First-principles data

formula	method	remark	energy of the surface-bond-breaking configuration relative to the lowest-energy intact configuration [eV]
Mo_5 cluster on α-cristobalite SiO₂(101) (2.4 OSiMe3/nm², 2.4 OH/nm²)	r2SCAN+rVV10	this method missed its lab check; reactions weren't searched for, so a lower one may exist	-0.80